DFT-r2SCAN predicts that the Os_{N} defect in tetragonal Ta4N3 (space group No. 139) (vacancy-ordered rock-salt structure, the lowest of the inequivalent sites) has a Bader charge on Os of -1.83 e, an Os magnetic moment of 0 μ_B, a relaxation volume ΔV_rel of 17.4 Å³ and a nearest Os–Ta separation of 2.39 Å.